graphite (carbon) in P6₃/mmc, (0001) plane strained biaxially by +2.4%; HSE06; calculated energy band gap 0.00 eV; vs experimental value: unstrained C (graphite, P63/mmc): band gap 0.0 eV (0 K)
L12 Ag₃In, (001) plane strained biaxially by -0.5%; PBEsol; calculated energy band gap 0.00 eV
FeSi-type osmium monosilicide; GW (G0W0@PBE); calculated energy band gap 0.84 eV; vs experimental value: band gap 0.34 eV (direct)
cubic KTaO₃ (KTO) in Pm3̄m; GW (G0W0@PBEsol); calculated energy band gap 3.37 eV; vs experimental value: band gap 3.5 eV (perovskite, approximate)
BaZn in Pm-3m; LDA; calculated energy band gap 0.00 eV
zincblende beryllium selenide, (001) plane strained biaxially by -1.5%; GW (G0W0@PBE); calculated energy band gap 3.64 eV; vs experimental value: unstrained BeSe (F-43m): band gap 4.2 eV
antifluorite Mg2Ge in Fm-3m; PBE; calculated energy band gap 0.17 eV; vs experimental value: band gap 0.53 eV (300 K, indirect)
rocksalt lithium fluoride, external pressure of 6 GPa; GW (G0W0@PBEsol); calculated energy band gap 14.22 eV; vs experimental value: LiF (Fm-3m) at ambient pressure: band gap 14.2 eV